Calculated properties

crystal  space group  case  method  remark  ²⁷Al Fermi contact coupling A$_{iso}$ [MHz]  ²⁷Al anisotropic hyperfine constant b (A∥ = a + 2b) [MHz]
wurtzite aluminum nitride  -  Sc$_{\mathrm{Al}}$–V$_{\mathrm{Al}}$ complex, charge -1, spin 1, about Cs symmetry, nucleus: Al with 4 N at 1.87 to 1.89 Å, 1.87 Å from the atom with the most spin, mean of 2 alike  r²SCAN on HSE06 geometries  the isotropic part lacks core polarization  -14.7  0.39
α-alumina  R-3c  point defect Pt$_{\mathrm{Al}}$, charge -1, spin 1, about C3 symmetry, nucleus: Al with 6 O at 1.81 to 1.99 Å, 3.59 Å from the atom with the most spin, mean of 3 alike  hybrid DFT (HSE06)  the isotropic part lacks core polarization  1.45  0.48